Simulation summary

When AlCTa₂ MAX phase (space group P6₃/mmc, No. 194) is calculated with PBEsol+SOC, the density of states within about 0.2 eV of the Fermi level is 0.370 states/eV per atom. When NTiW (space group P2/m, No. 10) is calculated with HSE06, the density of states within about 0.2 eV of the Fermi level is 0.395 states/eV per atom. We ran LDA on AuGeLi₂ (space group F-43m, No. 216) and found that its density of states within about 0.2 eV of the Fermi level is 0.261 states/eV per atom and its mean Fermi velocity is 9.602 10⁵ m/s. When RuZn₃ (space group P6₃/mmc, No. 194) is calculated with HSE03, the density of states within about 0.2 eV of the Fermi level is 0.351 states/eV per atom.